| Crystal | Symmetry | Theory | Result |
|---|---|---|---|
| tetragonal Ir3CoTi4 | I4/mmm, #139 | r2SCAN meta-GGA | absolute local spin moment on Co including SOC 1.74 Bohr magnetons |
| Sr2NpHfO6 | C2/m | r2SCAN meta-GGA | absolute local spin moment on Np including SOC 2.45 Bohr magnetons |
| CuMnIrO6 | C2/c | r²SCAN+U | absolute local spin moment on Cu including SOC 0.65 Bohr magnetons; absolute local spin moment on Mn including SOC 2.57 Bohr magnetons; absolute local spin moment on Ir including SOC 0.75 Bohr magnetons |
| monoclinic FePbRbBr5 | C2/c, #15 | r²SCAN+U+rVV10 | absolute local spin moment on Fe including SOC 3.56 Bohr magnetons |